First-principles data

amorphous InGaZnO4 with a low mass density of 4.75 g cm⁻³, Ga atom (bonded to 4 O at 1.81 to 1.87 Å), pristine structure from quench run 4; r2SCAN meta-GGA (remark: such values missed their lab check; a learned potential made the glass); ⁷¹Ga quadrupole coupling constant (C_Q) -18.5 MHz; quadrupolar asymmetry parameter ηQ 0.78